Relaxed structures from a DFT study of B on Si's site at the perfect screw dislocation in SiC (F-43m)

They can include metastable forms and reference structures, such as a clean host or a free molecule. Learned potentials proposed many of the starting structures, and made any amorphous part.

The defect in the dipole's cell (BC288Si287, charge -1), relaxed in r2SCAN:
576
Lattice="16.3671 -15.1168 1.5399 15.8743 15.1168 -1.5401 0 0 12.3218" pbc="T T T"
Si 23.151 7.865 -0.746
C 10.641 7.189 -0.564
C 21.36 7.27 -0.589
Si 10.644 5.306 -0.516
Si 12.422 7.83 -0.461
Si 19.551 10.422 -0.459
C 14.236 4.708 -0.38
C 19.583 4.746 -0.434
Si 16.014 5.354 -0.375
C 16 7.243 -0.409
Si 17.781 7.886 -0.438
C 12.418 9.715 -0.431
C 17.77 9.777 -0.397
Si 14.191 10.364 -0.362
Si 14.269 2.82 -0.271
C 14.172 12.25 -0.251
Si 15.934 12.908 -0.221
C 10.927 -0.392 0.049
Si 17.915 0.338 -0.024
Si 31.338 0.306 0.02
Si 23.059 0.414 -0.012
C 15.879 14.795 -0.027
C 21.313 -0.243 0.059
Si 4.422 0.369 0.068
C 19.77 -2.809 0.307
Si 10.881 -2.281 0.296
C 4.374 2.249 0.298
Si 27.679 2.779 0.326
Si 21.525 -2.107 0.383
C 25.902 2.117 0.417
C 9.129 -2.991 0.524
Si 6.147 2.87 0.504
Si 9.095 -4.82 0.602
C 6.143 4.756 0.583
C 23.398 -5.341 0.67
Si 24.052 5.332 0.697
C 24.062 7.225 0.739
C 7.285 -5.365 0.841
Si 7.937 5.343 0.817
C 7.942 7.231 0.773
Si 25.182 -4.737 0.914
C 22.251 4.764 0.923
Si 9.736 7.831 0.931
C 25.162 -2.818 0.994
Si 22.224 2.885 1.003
Si 20.463 7.9 0.988
C 20.46 9.795 1.035
Si 5.422 -2.138 1.145
C 8.273 -0.462 1.122
C 9.806 2.145 1.076
C 11.553 4.684 1.069
Si 13.334 5.326 1.135
Si 18.691 5.371 1.111
C 13.322 7.213 1.097
C 18.68 7.265 1.085
Si 15.101 7.859 1.133
Si 11.515 10.344 1.094
C 3.65 -2.801 1.202
Si 26.948 -2.25 1.217
C 20.489 2.139 1.213
Si 11.579 2.795 1.179
C 16.91 4.735 1.173
C 15.089 9.746 1.169
Si 16.865 10.394 1.17
C 15.168 2.194 1.306
Si 16.94 2.844 1.28
C 16.836 12.282 1.284
B 20.458 0.364 1.394
C 26.845 -0.375 1.46
C 18.872 -0.244 1.521
Si 1.751 0.339 1.55
Si 9.951 0.266 1.463
Si 15.241 0.307 1.51
Si 28.646 0.279 1.547
C 5.318 -0.257 1.576
C 13.481 -0.349 1.557
C 15.409 -12.923 1.748
Si 13.525 -2.235 1.747
Si 17.174 -12.266 1.772
C 17.1 -2.817 1.764
Si 18.877 -2.127 1.774
C 28.598 2.161 1.81
Si 3.474 2.876 1.84
C 17.154 -10.379 1.878
Si 13.572 -9.794 1.916
Si 18.93 -9.731 1.94
Si 15.347 -7.253 1.918
C 15.341 -5.365 1.881
Si 17.12 -4.705 1.879
C 11.758 -2.888 1.852
C 11.791 -10.442 1.982
C 13.567 -7.905 1.954
C 18.925 -7.845 1.966
C 20.705 -5.315 2.016
Si 11.766 -4.774 1.957
Si 8.183 -2.251 2.01
Si 9.981 -7.291 2.122
Si 20.708 -7.201 2.064
C 9.986 -5.41 2.121
Si 22.495 -4.683 2.147
C 22.504 -2.791 2.052
Si 6.999 0.445 2.106
C 7.053 2.309 2.097
Si 24.963 2.796 2.1
C 24.976 4.691 2.164
Si 23.154 7.873 2.333
Si 6.377 -4.699 2.444
C 8.858 4.698 2.431
C 26.104 -5.407 2.471
C 6.386 -2.795 2.539
Si 23.059 0.434 2.478
C 23.168 2.302 2.496
Si 8.861 2.806 2.495
Si 21.36 5.38 2.5
C 10.636 7.207 2.517
C 21.363 7.271 2.493
Si 24.289 -2.241 2.583
C 19.588 4.739 2.636
Si 10.646 5.317 2.564
Si 12.42 7.837 2.619
Si 17.78 7.883 2.641
C 12.411 9.724 2.649
Si 19.549 10.416 2.62
C 27.873 -2.888 2.74
Si 19.616 2.829 2.722
C 14.232 4.703 2.7
Si 16.012 5.35 2.704
C 15.999 7.24 2.672
C 17.769 9.773 2.683
Si 14.187 10.368 2.718
Si 2.728 -2.177 2.808
Si 29.636 -2.236 2.844
C 12.483 2.16 2.782
C 17.834 2.225 2.839
Si 14.261 2.813 2.809
C 14.163 12.256 2.83
C 21.387 -0.241 2.947
Si 15.928 12.91 2.861
C 29.591 -0.351 3.035
Si 12.542 0.279 3.045
Si 17.921 0.339 3.009
C 10.735 -0.375 3.134
C 2.63 -0.293 3.057
C 16.151 -0.317 3.069
Si 26.048 0.265 3.131
Si 31.342 0.307 3.081
Si 4.365 0.359 3.141
C 15.865 14.797 3.058
C 18.075 -12.891 3.29
Si 14.497 -12.302 3.322
C 14.427 -2.863 3.302
Si 16.195 -2.199 3.266
C 14.476 -10.413 3.432
Si 16.253 -9.76 3.427
C 18.018 -5.335 3.447
Si 14.444 -4.747 3.413
C 19.771 -2.797 3.385
Si 10.838 -2.252 3.376
Si 21.528 -2.098 3.42
C 4.371 2.25 3.379
Si 27.689 2.793 3.415
C 19.827 -10.357 3.488
C 16.245 -7.873 3.46
Si 12.669 -7.285 3.512
Si 18.025 -7.221 3.488
C 12.668 -5.4 3.483
Si 19.798 -4.681 3.508
C 24.37 -0.456 3.464
C 25.92 2.144 3.518
Si 10.888 -9.811 3.569
Si 21.607 -9.723 3.628
C 10.889 -7.927 3.616
C 21.607 -7.844 3.637
C 9.048 -2.82 3.599
Si 6.136 2.925 3.595
Si 9.066 -4.746 3.678
C 6.138 4.785 3.671
Si 23.398 -7.242 3.798
C 23.404 -5.361 3.751
Si 24.054 5.336 3.774
C 24.063 7.228 3.816
C 7.28 -5.348 3.922
Si 7.941 5.348 3.899
C 7.943 7.234 3.857
Si 25.212 -4.814 3.99
C 22.264 4.752 4.009
Si 9.736 7.832 4.03
C 25.246 -2.988 4.068
Si 22.264 2.86 4.083
C 11.547 4.675 4.149
Si 20.46 7.898 4.067
C 20.454 9.788 4.117
Si 5.423 -2.16 4.223
C 9.787 2.118 4.178
Si 13.331 5.321 4.215
Si 18.69 5.366 4.183
C 13.32 7.211 4.176
C 18.679 7.26 4.162
Si 15.101 7.858 4.211
C 15.09 9.747 4.248
Si 11.514 10.341 4.187
Si 16.866 10.396 4.249
C 3.65 -2.812 4.28
Si 26.991 -2.279 4.296
C 20.495 2.247 4.293
Si 11.569 2.781 4.266
C 16.91 4.733 4.252
C 15.168 2.193 4.382
Si 16.939 2.843 4.354
C 16.84 12.285 4.362
C 27.037 -0.392 4.541
Si 20.548 0.364 4.478
C 13.481 -0.353 4.602
C 5.26 -0.291 4.633
C 18.784 -0.285 4.608
Si 1.748 0.339 4.641
Si 15.239 0.305 4.564
Si 28.731 0.278 4.629
Si 6.98 0.418 4.623
Si 9.905 0.241 4.72
C 15.409 -12.923 4.825
Si 17.175 -12.267 4.85
C 17.09 -2.829 4.849
Si 13.521 -2.238 4.813
C 11.754 -2.894 4.908
Si 18.86 -2.163 4.858
C 28.618 2.162 4.889
Si 3.473 2.876 4.924
C 17.154 -10.381 4.957
Si 13.575 -9.79 4.999
Si 18.929 -9.733 5.02
C 13.568 -7.903 5.037
C 18.923 -7.848 5.046
Si 15.347 -7.254 5
C 15.339 -5.368 4.964
Si 11.764 -4.777 5.025
Si 17.116 -4.714 4.961
C 11.796 -10.434 5.066
Si 20.706 -7.209 5.142
C 20.7 -5.326 5.093
C 22.489 -2.818 5.111
C 24.38 -0.468 5.147
Si 9.981 -7.291 5.183
C 9.983 -5.409 5.17
Si 22.486 -4.7 5.218
C 7.043 2.24 5.155
Si 24.954 2.796 5.18
C 24.969 4.692 5.245
Si 8.176 -2.302 5.267
Si 23.153 7.867 5.413
Si 6.367 -4.712 5.532
Si 24.289 -2.297 5.485
C 8.849 4.691 5.51
C 26.102 -5.407 5.583
C 6.368 -2.823 5.641
C 8.266 -0.471 5.607
C 23.162 2.242 5.6
Si 8.841 2.798 5.574
Si 10.644 5.306 5.645
Si 21.36 5.39 5.573
C 10.64 7.189 5.597
C 21.36 7.273 5.571
C 19.582 4.755 5.722
Si 12.422 7.83 5.701
Si 17.782 7.884 5.72
C 12.418 9.716 5.73
Si 19.551 10.422 5.701
C 27.869 -2.894 5.844
Si 19.6 2.866 5.823
C 14.237 4.707 5.78
Si 16.015 5.353 5.783
C 16.001 7.242 5.752
C 17.771 9.776 5.763
Si 14.191 10.365 5.799
Si 2.732 -2.172 5.887
Si 29.632 -2.239 5.938
C 12.502 2.164 5.863
C 17.83 2.224 5.92
Si 14.269 2.819 5.888
C 14.171 12.25 5.91
Si 15.934 12.908 5.94
Si 26.013 0.24 6.032
C 29.589 -0.354 6.148
C 2.66 -0.287 6.141
C 21.377 -0.29 6.113
Si 12.625 0.278 6.122
Si 17.879 0.337 6.105
Si 23.093 0.417 6.13
C 15.878 14.795 6.134
C 10.928 -0.392 6.209
C 16.118 -0.319 6.153
Si 31.338 0.306 6.18
Si 4.422 0.369 6.229
Si 16.182 -2.204 6.348
C 18.073 -12.891 6.371
Si 14.506 -12.297 6.403
C 14.413 -2.86 6.382
C 14.481 -10.41 6.512
Si 16.255 -9.76 6.507
C 16.246 -7.874 6.54
C 18.016 -5.34 6.528
Si 14.437 -4.747 6.493
C 19.771 -2.809 6.47
Si 10.881 -2.281 6.456
Si 21.544 -2.152 6.524
C 4.373 2.249 6.459
Si 27.682 2.78 6.486
C 19.827 -10.355 6.57
Si 10.884 -9.806 6.649
Si 12.665 -7.281 6.593
Si 18.025 -7.225 6.569
C 12.659 -5.394 6.564
Si 19.797 -4.693 6.589
C 25.904 2.117 6.575
Si 21.606 -9.716 6.719
C 10.881 -7.914 6.697
C 21.607 -7.836 6.722
C 9.13 -2.991 6.684
Si 6.147 2.87 6.665
C 6.142 4.756 6.744
C 23.399 -5.343 6.832
Si 9.096 -4.819 6.762
Si 23.401 -7.233 6.881
Si 24.06 5.343 6.856
C 7.941 7.232 6.936
C 24.065 7.232 6.9
C 7.285 -5.364 7.002
Si 7.937 5.343 6.978
Si 25.183 -4.739 7.075
C 22.259 4.783 7.083
Si 9.736 7.831 7.093
Si 20.464 7.903 7.148
C 25.165 -2.818 7.155
C 9.807 2.145 7.237
Si 22.256 2.921 7.159
C 11.553 4.684 7.23
C 18.681 7.268 7.245
C 20.461 9.796 7.196
Si 5.422 -2.138 7.305
C 8.274 -0.461 7.283
Si 11.58 2.795 7.34
C 16.91 4.735 7.334
Si 13.334 5.325 7.296
Si 18.688 5.377 7.271
C 13.322 7.213 7.258
Si 15.102 7.858 7.293
C 15.09 9.746 7.33
Si 11.515 10.344 7.256
Si 16.865 10.394 7.33
C 3.65 -2.801 7.362
Si 26.95 -2.251 7.378
C 20.493 2.25 7.375
Si 16.937 2.846 7.442
C 16.836 12.282 7.445
C 15.167 2.193 7.467
C 26.848 -0.375 7.62
Si 9.952 0.266 7.623
Si 20.489 0.358 7.614
C 13.477 -0.351 7.718
C 5.319 -0.256 7.737
C 18.752 -0.293 7.694
Si 1.75 0.339 7.711
Si 15.233 0.306 7.671
Si 28.649 0.279 7.708
C 15.409 -12.923 7.909
Si 17.174 -12.267 7.932
C 17.084 -2.833 7.927
Si 13.523 -2.236 7.908
Si 18.852 -2.173 7.943
C 17.154 -10.38 8.039
C 15.336 -5.37 8.042
Si 17.113 -4.718 8.041
C 11.757 -2.888 8.013
C 28.6 2.161 7.971
Si 3.474 2.876 8.002
C 11.791 -10.442 8.142
Si 13.573 -9.795 8.077
Si 18.929 -9.732 8.101
C 13.566 -7.906 8.115
C 18.925 -7.845 8.127
Si 15.345 -7.257 8.079
Si 11.766 -4.773 8.118
Si 20.708 -7.203 8.225
C 20.705 -5.316 8.177
C 22.504 -2.791 8.218
Si 8.183 -2.25 8.171
Si 9.984 -7.288 8.282
C 9.986 -5.408 8.282
Si 22.496 -4.688 8.309
Si 7 0.445 8.267
C 7.054 2.309 8.258
Si 24.975 2.801 8.26
C 24.979 4.694 8.324
Si 23.156 7.876 8.495
C 26.103 -5.407 8.634
Si 6.378 -4.698 8.605
C 8.858 4.698 8.592
C 6.387 -2.795 8.7
Si 24.296 -2.246 8.745
Si 23.112 0.444 8.651
C 23.173 2.309 8.658
Si 8.861 2.806 8.656
Si 10.646 5.316 8.725
Si 21.362 5.389 8.666
C 10.636 7.206 8.678
C 21.363 7.276 8.655
C 19.583 4.759 8.805
C 16 7.24 8.833
Si 12.42 7.837 8.78
Si 17.78 7.883 8.804
C 12.411 9.723 8.81
C 17.77 9.773 8.844
Si 19.549 10.417 8.782
C 27.872 -2.888 8.903
C 12.484 2.16 8.944
Si 19.6 2.871 8.917
C 14.233 4.702 8.861
Si 16.012 5.351 8.866
Si 14.187 10.368 8.879
Si 2.728 -2.177 8.969
Si 29.635 -2.237 9.006
C 17.832 2.225 9.002
Si 14.261 2.813 8.972
C 14.163 12.256 8.991
Si 15.928 12.91 9.023
C 29.589 -0.351 9.197
C 2.63 -0.293 9.218
C 16.131 -0.321 9.239
C 21.436 -0.252 9.194
Si 12.543 0.279 9.209
Si 17.881 0.338 9.207
Si 31.342 0.307 9.243
C 15.865 14.797 9.219
C 10.736 -0.375 9.296
Si 26.06 0.265 9.294
Si 4.365 0.359 9.302
Si 16.187 -2.205 9.433
C 18.075 -12.891 9.451
Si 14.498 -12.302 9.483
C 14.422 -2.865 9.463
C 19.769 -2.798 9.55
Si 10.838 -2.252 9.537
C 4.371 2.25 9.54
C 14.476 -10.413 9.593
C 19.827 -10.357 9.649
Si 16.253 -9.761 9.588
C 16.245 -7.874 9.621
C 12.667 -5.4 9.644
C 18.016 -5.337 9.608
Si 14.441 -4.75 9.575
Si 21.541 -2.128 9.614
C 24.385 -0.46 9.635
Si 27.692 2.794 9.576
Si 10.891 -9.809 9.73
Si 12.669 -7.285 9.674
Si 18.025 -7.224 9.65
Si 19.797 -4.686 9.672
C 25.924 2.143 9.679
Si 21.607 -9.723 9.789
C 10.89 -7.926 9.777
C 21.606 -7.843 9.799
Si 9.066 -4.745 9.84
C 9.048 -2.82 9.76
Si 6.136 2.925 9.755
C 6.138 4.785 9.832
C 23.4 -5.356 9.916
Si 24.055 5.336 9.937
Si 23.397 -7.24 9.961
C 7.942 7.234 10.018
C 24.063 7.228 9.977
C 7.28 -5.346 10.084
Si 7.941 5.349 10.06
Si 25.211 -4.814 10.154
C 25.243 -2.988 10.234
C 22.263 4.753 10.17
Si 9.736 7.832 10.191
Si 20.459 7.9 10.231
C 9.787 2.117 10.339
Si 22.263 2.863 10.255
C 11.547 4.674 10.31
C 13.32 7.211 10.336
C 18.678 7.263 10.327
C 20.453 9.788 10.278
Si 11.514 10.341 10.349
C 3.65 -2.811 10.441
Si 5.424 -2.159 10.384
Si 11.57 2.78 10.428
C 16.909 4.734 10.415
Si 13.331 5.321 10.376
Si 18.688 5.371 10.358
Si 15.101 7.858 10.373
C 15.09 9.747 10.408
Si 16.867 10.396 10.41
Si 26.99 -2.28 10.46
C 15.168 2.193 10.545
C 20.493 2.248 10.456
Si 16.938 2.845 10.525
C 16.84 12.285 10.522
C 27.035 -0.393 10.709
Si 15.237 0.306 10.74
Si 20.546 0.367 10.729
C 13.48 -0.353 10.769
C 5.26 -0.291 10.794
C 18.782 -0.285 10.769
Si 1.748 0.339 10.802
Si 28.729 0.277 10.793
Si 6.981 0.417 10.783
Si 9.905 0.241 10.882
C 15.409 -12.923 10.986
Si 17.175 -12.267 11.011
C 17.088 -2.829 11.01
Si 13.521 -2.238 10.977
Si 18.858 -2.163 11.029
C 17.154 -10.381 11.119
C 15.338 -5.368 11.125
Si 17.115 -4.713 11.124
C 11.754 -2.895 11.07
C 28.618 2.162 11.051
Si 3.473 2.876 11.085
C 11.797 -10.434 11.228
Si 13.575 -9.79 11.16
Si 18.929 -9.733 11.181
C 13.568 -7.903 11.198
C 18.923 -7.848 11.207
Si 15.347 -7.254 11.162
Si 11.764 -4.777 11.187
Si 9.982 -7.291 11.345
Si 20.706 -7.209 11.304
C 9.983 -5.41 11.331
C 20.698 -5.325 11.256
C 22.474 -2.801 11.284
C 24.364 -0.465 11.312
C 7.043 2.24 11.316
Si 24.949 2.792 11.345
Si 22.481 -4.692 11.385
Si 8.176 -2.302 11.428
C 24.967 4.69 11.406
C 26.102 -5.407 11.745
Si 6.367 -4.712 11.694
Si 24.282 -2.294 11.65
Si 8.841 2.798 11.735
C 8.85 4.691 11.671
Si 21.357 5.384 11.739
C 6.368 -2.823 11.802
C 8.266 -0.471 11.768
C 23.16 2.237 11.759
C 27.869 -2.894 12.006
Si 2.733 -2.172 12.048
C 12.501 2.164 12.025
Si 19.608 2.844 12.014
Si 29.631 -2.239 12.099
C 17.829 2.224 12.08
Si 26.001 0.242 12.198
C 29.589 -0.354 12.31
C 2.66 -0.287 12.302
C 16.134 -0.316 12.321
Si 12.624 0.279 12.286
C 18.073 -12.891 12.532
C 14.416 -2.859 12.544
Si 16.188 -2.198 12.514
Si 14.506 -12.297 12.565
C 14.481 -10.41 12.673
C 19.827 -10.355 12.731
Si 16.255 -9.759 12.668
C 16.247 -7.873 12.701
Si 18.025 -7.222 12.731
C 12.66 -5.394 12.725
C 18.017 -5.338 12.689
Si 14.438 -4.745 12.655
Si 10.882 -9.807 12.811
Si 12.665 -7.281 12.755
Si 19.796 -4.686 12.752
Si 21.606 -9.716 12.88
C 10.88 -7.914 12.858
C 21.607 -7.835 12.883
Si 23.4 -7.231 13.041
